Computed values

crystal; system; functional; remark; log10 of the net rate per site in s⁻¹ at 150 °C, for this reaction in the absence of competing ones; log10 of the net rate per site in s⁻¹ at 250 °C, for this reaction in the absence of competing ones; log10 of the net rate per site in s⁻¹ at 350 °C, for this reaction in the absence of competing ones
a-HfO2 with a surface OH coverage of 6.7 per nm²; "reaction Hf(NMe2)4 → HfC8H24N4(H)* (in which the surface's O-H bond parts, with what it took from the surface in brackets; Hf(NMe2)4 = tetrakis(dimethylamido)hafnium) at a full inhibitor layer of 1-octanethiol (bound by OctSH + OH* → C8H17S* + H2O; 4.2 per nm²), 1.19 nm² cell, gas at 10 Pa"; transition-state theory on rev-vdW-DF2//r2SCAN+rVV10; "not checked against measurements; from a constrained structure, not a true saddle; one patch of a glass that a learned potential made; the final products' energy is unknown; with estimated vibrations"; -48.7; -40.4; -34.8